Calculations on Sc$_3$Ga$_4$ intermetallic (No. 71) with DFT (r2SCAN) yield a plasma energy of 3.67 eV, a v$_F$,rms of 4.48 ×10⁵ m/s, a ρλ of 17.3 ×10⁻¹⁶ Ω m², a smallest intraband plasma frequency of 1.90 eV, a largest intraband plasma frequency of 5.05 eV and a product of resistivity and electron mean free path along the most favourable axis of 10.0 ×10⁻¹⁶ Ω m².